Computed values

With DFT (PBE), we obtain for the (100) surface plane of LaSiGeTaO8 in #119 (6.9 Å slab) (remark: doubtful: it includes the strain energy of another functional's geometry) a specific surface energy of 0.53 J m-2.
With DFT (PBEsol), we obtain for the (010) surface plane of ordered Hf0.5Zr0.5O2 in #7 (10.5 Å slab) a specific surface energy of 1.53 J m-2.
With DFT (PBE), we obtain for the (110) surface plane of GeNiSi in #216 (4.0 Å slab) a specific surface energy of 0.98 J m-2.
With DFT (PBE), we obtain for the (001) surface plane of R-MnO2 (6.9 Å slab) (remark: not the ground state) a specific surface energy of 0.61 J m-2.
Calculations on the (11-20) surface plane of CdGa4As4Se in #160 (6.2 Å slab) with DFT (PBE) yield a specific surface energy of 0.51 J m-2.
With DFT (PBEsol), we obtain for the (0001) surface plane of ilmenite-type LiNbO3 (18.9 Å slab) a specific surface energy of 0.28 J m-2.
With DFT (LDA), we obtain for the (001) surface plane of TiAl in #12 (8.6 Å slab) (remark: doubtful: it includes the strain energy of another functional's geometry) a specific surface energy of 2.41 J m-2.
Calculations on the (010) surface plane of alpha-TiO (8.3 Å slab) with SevenNet-0 (machine-learned potential) yield a specific surface energy of 0.77 J m-2.